First-principles data

- BaGe4O9 in #150, -0.8% equibiaxial strain in (11-20): r2SCAN+rVV10 strain energy Es 0.939 meV/atom, average in-plane stress (tensile positive) -1.437 GPa